Computed values

Compound  Symmetry  Functional  Result
potassium thallium mercury chloride (KTlHg₂Cl₈)  P-1  r2SCAN+rVV10  DOS-weighted average of E − E_VBM over occupied Hg 5d states -5.35 eV; Cl 3p orbital occupancy per atom 5.5; DOS-weighted average of E − E_VBM over occupied Cl 3p states -1.42 eV
intermetallic Zr₂RhAu₆  C2/m  r2SCAN meta-GGA  density of states at the Fermi level with spin-orbit coupling 0.37 per eV per atom